| formula | system | method | remark | Zn 1s binding energy shift without final-state effects, relative to the Zn average in the defect-free film [eV] | initial-state zinc 1s core-electron binding energy minus that of the same atom without the defect [eV] |
|---|---|---|---|---|---|
| amorphous InGaZnO4 (cooled at 3 K/ps) | Zn atom (bonded to 4 O; 3.46 Å from the defect) at an O vacancy (charge +2; the missing O was bonded to 2 In and 1 Zn; nearest metals In at 2.2 Å, Zn at 2.5 Å, Ga at 2.9 Å, In at 3.4 Å and Zn at 3.5 Å) | DFT-r2SCAN | not checked against measurements; a learned potential made the glass; without the cell's charged background, about 0.2 eV higher per unit of positive charge; with the core hole its sign may differ | 0.70 | 0.35 |